First-principles data

PBEsol+D3(BJ) run on SrAl₄ (I4/mmm, no. 139) finished: DOS within ~0.4 eV of E_F = 0.294 states/eV per atom
PBEsol run on ScV₄N₅ (P4/mmm, no. 123) finished: DOS within ~0.4 eV of E_F = 0.611 states/eV per atom
LAK run on Al₆AsNSb₄ (P3m1, no. 156) finished: DOS within ~0.4 eV of E_F = 0.089 states/eV per atom
PBE run on CoAl₃ (P4/mmm, no. 123) finished: DOS within ~0.4 eV of E_F = 0.474 states/eV per atom
r2SCAN run on Ti₂CN (Cmmm, no. 65) finished: DOS within ~0.4 eV of E_F = 0.307 states/eV per atom
PBEsol run on TaNbN₂ (P3̄m1, no. 164) finished: DOS within ~0.4 eV of E_F = 0.188 states/eV per atom
PBEsol run on fcc platinum (remark: doubtful) finished: DOS within ~0.4 eV of E_F = 1.493 states/eV per atom
PBE run on CaZn₄Pd (Cmmm, no. 65) finished: DOS within ~0.4 eV of E_F = 0.410 states/eV per atom, mixing enthalpy with respect to P6/mmm CaPd₅ and P6/mmm CaZn₅ = -144.3 meV atom⁻¹
PBEsol run on CaIn₂Si₂ (P4mm, no. 99), Mg replacing In, 25% Mg doping (remark: doubtful) finished: DOS within ~0.4 eV of E_F = 0.283 states/eV per atom
PBEsol run on MnFe₃ (Cmmm, no. 65), Co replacing Mn, 25% Co doping (remark: doubtful) finished: DOS within ~0.4 eV of E_F = 1.033 states/eV per atom, near-E_F spin polarization = 22.66 %, net spin magnetic moment per cell = 31.35 μB, largest atomic spin magnetic moment = 2.321 μB
SCAN run on TiPO4 (Cmcm), Ge substituting for P, 25% Ge finished: DOS within ~0.4 eV of E_F = 0.158 states/eV per atom
GFN1-xTB (tight binding) run on TaW₃Se₈ (P6̄m2, no. 187), neutral vacancy on the Se sublattice (site 2 of 4), 36 atoms/cell finished: DOS within ~0.4 eV of E_F = 0.293 states/eV per atom
r2SCAN run on Hf₂Ta₃C₅ (C2/m, no. 12), neutral vacancy on the Ta sublattice (site 1 of 2), 30 atoms/cell finished: DOS within ~0.4 eV of E_F = 0.237 states/eV per atom
r2SCAN run on PaIr₃ (P4/mmm, no. 123), neutral vacancy on the Ir sublattice (site 1 of 2), 32-atom supercell at +2.4% (001) epitaxial strain finished: DOS within ~0.4 eV of E_F = 0.567 states/eV per atom
r2SCAN+D3(BJ) run on HfTaNbC₃ (I4mm, no. 107), Mo replacing Nb, 1 in every 5 substituted finished: DOS within ~0.4 eV of E_F = 0.291 states/eV per atom
rev-vdW-DF2 run on ScGeSbTe₄ (R3m, no. 160) finished: DOS within ~0.4 eV of E_F = 0.154 states/eV per atom
WC run on Cu₂As (P4/nmm, no. 129) finished: DOS within ~0.4 eV of E_F = 0.323 states/eV per atom
r2SCAN run on Al2NP (R-3m), C substituting for N, 14.3% C finished: DOS within ~0.4 eV of E_F = 0.148 states/eV per atom
r2SCAN+SOC run on Th₄Al₇Zn (P2/m, no. 10), pair in the far arrangement finished: DOS within ~0.4 eV of E_F = 0.729 states/eV per atom
PBE run on Ti4Si3Ge (P2/m), under -1% of biaxial strain in the (001) plane (on the ordered crystal's own axes) finished: DOS within ~0.4 eV of E_F = 0.592 states/eV per atom
PBE run on titanium monosulfide (P6₃/mmc, no. 194), neutral vacancy on the S sublattice, 36 atoms/cell finished: DOS within ~0.4 eV of E_F = 0.668 states/eV per atom
r2SCAN run on rock-salt ZrN (Fm-3m), neutral Zr vacancy, 32-atom cell finished: DOS within ~0.4 eV of E_F = 0.313 states/eV per atom
LDA run on W₂MoN₃ (Amm2, no. 38) finished: DOS within ~0.4 eV of E_F = 0.533 states/eV per atom
PBEsol run on Bi₂RuFeO₆ (R3, no. 146) (remark: not the ground state) finished: DOS within ~0.4 eV of E_F = 0.628 states/eV per atom, near-E_F spin polarization = -24.05 %, largest atomic spin magnetic moment = 3.732 μB